Computed values

vdW-DF-cx run on orthorhombic LiYAgP2 (Pmmm), +1% uniaxial strain along [010] finished: average DOS within approximately ±0.2 eV of the Fermi level = 0.433 states/eV per atom, strain-induced change in total energy = 0.344 meV per atom, uniaxial stress (tension positive) = 1.053 GPa